First-principles data

1. Ge2NdNi (#63): r2SCAN (remark: 4f levels left out) computed band gap 0.0 eV